Calculated properties

- MgEu9B20O41S2 (P6_3/m, #176): BLYP formation enthalpy -2.7 eV per atom
- strontium gallium sulfide (SrGa2S4) (Fddd, #70): GGA-PBE formation enthalpy -1.2 eV per atom